{"compound": "NbSbCl", "space_group": "R3m", "method": "optB88-vdW", "density of states within about 0.2 eV of the Fermi level [states/eV per atom]": 0.567, "mean Fermi velocity [10⁵ m/s]": 4.037}
{"compound": "Cu5NiSn2", "space_group": "Pmm2", "method": "SevenNet-0 (machine-learned potential)", "remark": "without LO-TO splitting", "highest zone-center phonon [cm⁻¹]": 209}